Zn16Se15S (space group #8)
functional: r2SCANh
enthalpy of formation: -0.91 eV per atom